Calculated properties

Task: estimate the hybrid DFT (HSE06) result for BaMn2PAs [I4mm].
Answer: density of states within about 0.2 eV of the Fermi level 0.425 states/eV per atom, spin polarisation near the Fermi level 11.50 % and largest spin moment on one atom 3.453 μB

Q: What does rev-vdW-DF2 give for In3Al3As2Sb4 [Cm, monoclinic]?
A: The theoretical gap between filled and empty levels is 0.000 eV.

Task: estimate the r²SCAN+rVV10 result for YNi4Al [Cmmm, orthorhombic].
Answer: density of states within about 0.4 eV of the Fermi level 0.615 states/eV per atom

Q: What does HISS give for the (110) surface of ZrNi5Al4 [P4/mmm] (4.1 Å film) (remark: doubtful)?
A: The density of states within about 0.2 eV of the Fermi level is 0.446 states/eV per atom.

Task: estimate the hybrid DFT (HSE06) result for Mg2Hf2Zr [I4/mmm, tetragonal].
Answer: density of states within about 0.4 eV of the Fermi level 0.582 states/eV per atom

Task: estimate the mBEEF result for Au4Ag5 (110) [I4/mmm, tetragonal] (12.2 Å thin film).
Answer: theoretical band gap 0.00 eV

Q: What does MACE-MPA-0 (machine-learned potential) give for S-site N (site 2 of 2) in TaW3S2Se6 [P3m1, trigonal] (1/6 substitution) (remark: doubtful: it includes the strain energy of another functional's geometry)?
A: The substitution energy is 2.08 eV.

Q: What does AM05 give for a neutral Sn-on-Ga antisite (4-fold site) in Ca2Au4Ga3Sn [P-4m2] (30-atom cell)?
A: The density of states within about 0.4 eV of the Fermi level is 0.395 states/eV per atom.

Task: estimate the PET-OMAD-S (machine-learned potential) result for MgSc3S [Pm-3m, cubic].
Answer: shear modulus (Hill average) 42.91 GPa, Young's modulus (Hill average) 106.4 GPa, elastic constant C11 161.9 GPa, elastic constant C12 21.44 GPa, elastic constant C44 30.50 GPa and Poisson's ratio (Hill average) 0.240

Task: estimate the r²SCAN+SOC result for the (100) surface of Hf2TiC2 [C2/m] (9.5 Å film) (remark: doubtful: it includes the strain energy of another functional's geometry).
Answer: surface energy 2.79 J/m²

Q: What does r²SCAN+SOC give for BaPtAuBi2 (100) [P21/m, monoclinic] (10.0 Å thin film)?
A: The work function is 3.64 eV.

Task: estimate the DFT-PBEsol result for YbZn11 [I41/amd].
Answer: density of states within about 0.4 eV of the Fermi level 0.953 states/eV per atom

Task: estimate the rev-vdW-DF2 result for Li2CaZrAs4 [P4mm, tetragonal] (remark: doubtful: it includes the strain energy of another functional's geometry).
Answer: formation energy -0.84 eV per atom

Task: estimate the DFT (r2SCAN) result for the (110) surface of Mg3Y4Ru2 [P2/m] (3.4 Å film).
Answer: work function 3.12 eV

Task: estimate the DFT (r2SCAN) result for the neutral vanadium vacancy in Ba2V2O5 [P4/mmm, tetragonal] (36-atom cell, chemical potentials of the pure elements) (remark: doubtful: the cells may be in different spin or electronic states, so their differences needn't come from the stated change).
Answer: formation energy -0.29 eV

Q: What does r²SCAN+rVV10 give for Hg-site Cu in BaPbHgO2Br2 [Cm, monoclinic] (1/4 substitution)?
A: The net spin moment of the cell is 1 μB and the largest spin moment on one atom is 0.574 μB.

Q: What does vdW-DF3-opt1 give for Ti-site Pb in Ti2Nb2C3N [R-3m, rhombohedral] (1/8 substitution)?
A: The density of states within about 0.4 eV of the Fermi level is 0.374 states/eV per atom.

Q: What does hybrid DFT (HSE06) give for CoFe (110) [Pm-3m, cubic] (9.9 Å thin film)?
A: The density of states within about 0.2 eV of the Fermi level is 0.184 states/eV per atom, the spin polarisation near the Fermi level is 17.89 % and the largest spin moment on one atom is 3.371 μB.

Q: What does TPSS give for La4B2O4N [Cm, monoclinic]?
A: The theoretical band gap is 0.00 eV.

Q: What does BEEF-vdW give for In3Ga3Se8 [R-3m, rhombohedral]?
A: The density of states within about 0.4 eV of the Fermi level is 0.276 states/eV per atom.

Task: estimate the DFT (r2SCAN) result for KCd2F5 (100) [Immm, orthorhombic] (3.5 Å thin film).
Answer: ionization potential 7.25 eV

Task: estimate the r²SCAN+rVV10 result for Sc-site Ti (site 3 of 4) in Y2Sc4O9 [Cm, monoclinic] (1/8 substitution).
Answer: net spin moment of the cell 1 μB and largest spin moment on one atom 0.673 μB

Task: estimate the DFT-PBEsol result for Pb3S2Se (100) [Immm, orthorhombic] (8.4 Å thin film).
Answer: ionization potential 4.62 eV

Q: What does DFT (r2SCAN) give for Ti-site Ca in B11 TiAu [P4/nmm, tetragonal] (1/16 substitution)?
A: The density of states within about 0.4 eV of the Fermi level is 0.635 states/eV per atom.

Task: estimate the hybrid DFT (HSE06) result for a neutral Ta vacancy (site 1 of 2) in Ti3Ta2Nb2Ru7 [Pm] (28-atom cell).
Answer: density of states within about 0.4 eV of the Fermi level 0.401 states/eV per atom

Q: What does SCAN+rVV10 give for TaSiGe [Fmm2, orthorhombic]?
A: The density of states within about 0.4 eV of the Fermi level is 0.269 states/eV per atom.

Q: What does DFT (LDA) give for Sb substituting for Te (site 2 of 4) in a sheet of TaMoTe4 (1 in 24)?
A: The density of states within about 0.4 eV of the Fermi level is 0.444 states/eV per atom.

Task: estimate the r²SCAN+D3(BJ) result for Sc2Mo2BC2 [P1, triclinic] (remark: doubtful: it includes the strain energy of another functional's geometry).
Answer: formation energy -0.46 eV per atom

Task: estimate the DFT-PBEsol result for the (100) surface of LaPdGeP [P4/nmm] (12.5 Å film).
Answer: density of states within about 0.2 eV of the Fermi level 0.531 states/eV per atom

Q: What does optB86b-vdW give for Y4AgZn (110) [P4/mmm, tetragonal] (12.5 Å thin film)?
A: The theoretical band gap is 0.00 eV.

Q: What does DFT (r2SCAN) give for Sc4AgZn5 (110) [P4/mmm, tetragonal] (6.9 Å thin film)?
A: The mean distance to the nearest neighbour is 2.800 Å, the distance between the film's outermost nuclei is 4.848 Å and the shortest distance between two atoms is 2.678 Å.

Q: What does hybrid DFT (HSE06) give for the neutral P vacancy in Ca2Au2PSb [P3m1, trigonal] (24-atom cell, chemical potentials of the pure elements) (remark: doubtful: it includes the strain energy of another functional's geometry)?
A: The formation energy is 2.18 eV.